First-principles data

W((CH3)3CN)2(CH3NCH2)(N(CH3)2) adsorbed on Si-terminated tetragonal WSi2(112) by rev-vdW-DF2 => nearest-neighbour W_ads–Si_surf distance 2.82 Å, shortest W_ads–W_surf distance 2.99 Å, nearest-neighbour C_ads–Si_surf distance 1.97 Å, nearest-neighbour N_ads–Si_surf distance 1.75 Å, maximum W-N bond length within the adsorbate 2.31 Å, maximum C-N bond length within the adsorbate 1.50 Å
gaseous TiCl3(NHtBu)⁻, doublet, anion of: (tert-butylamido)trichlorotitanium by ωB97X-D3(BJ) => zero-point energy 3.848 eV
Si-terminated fluorite NiSi2(111) homojunction at an interfacial Cl coverage of 8 atoms nm⁻², listed from the bottom up, close-packed rows parallel, the two leads aligned by r²SCAN (remark: this method missed its lab check; an idealized interface; a small or negative work is unsure) => work of separation along the weakest cleavage plane 0.06 J/m2
cleavage of the Si–N bond of the silicon nitride cluster model Si(NH2)2F-NHSiH3 by HF in aqueous solution, 1 further explicit water, etchant at 1 mol/L, associative path by DLPNO-CCSD(T)/CBS//B3LYP-D4 plus ωB97M-V/SMD solvation (remark: this method missed its lab check) => Gibbs free energy of the product complex relative to the separated reactants at 25 °C -80.1 kJ mol⁻¹